First-principles data

formula	space group	system	method	result	lab value
rhombohedral CdSnO3	-	-1.5% [11-20] uniaxial strain	evGW0@r2SCAN	calculated E_g (direct) 2.794 eV	unstrained CdSnO3 (ilmenite, R-3): band gap 3.07 eV
cubic Pt4Si3Ge5	P-43m, cubic	-	rMS-RPBEl	mean atomic volume 17.4 Å³ per atom	-
CaLa2Cu	P4mm	-	WC	density of states N(E) averaged over approximately E_F ± 0.2 eV 1.177 states/eV per atom; average electron speed at the Fermi level 2.650 10⁵ m/s	-
rhombohedral SnS2	R-3m, rhombohedral	+1.6% equibiaxial strain in (0001), other strain components zero	PET-MAD-S 1.6+D3(BJ) (machine-learned potential)	lowest zone-center optical phonon frequency (negative if imaginary) 23.26 1/cm	-